Simulation summary

theta-Al2O3, vacancy-N pair (V_Al–N_O), charge 0, spin 1, on the Al site with 4 O at a mean 1.77 Å and the O site with 3 Al at a mean 1.83 Å, about Cs symmetry
functional: DD-PBE0 on HSE06 geometries
remark: such values missed their lab check; not corrected for spin contamination
ZFS parameter D (spin-spin only): 43647 MHz
absolute value of the rhombic ZFS parameter E (spin-spin part): 282 MHz